Calculated properties

At the HISS level, HfCrAl4 in Pmma shows a DOS near EF (about ±0.4 eV) of 0.377 states/eV per atom, a spin polarization near the Fermi level of -1.29 % and a maximum site-projected spin moment of 3.498 Bohr magnetons.
At the SG4 level, a neutral vacant boron site in BHf4N3 in Pm-3m (32-atom supercell) shows a DOS near EF (about ±0.4 eV) of 0.278 states/eV per atom.
At the rev-vdW-DF2 level, LaTaGe (lanthanum tantalum germanide) in P4/nmm shows a DOS near EF (about ±0.4 eV) of 0.753 states/eV per atom.
At the r2SCAN level, a neutral Mn-on-Rh antisite in MnRhAs in P63mc (36-atom cell) shows a DOS near EF (about ±0.4 eV) of 0.419 states/eV per atom, a spin polarization near the Fermi level of 13.24 %, a net magnetic moment of the simulation cell (spin only) of 47.74 Bohr magnetons and a maximum site-projected spin moment of 3.976 Bohr magnetons.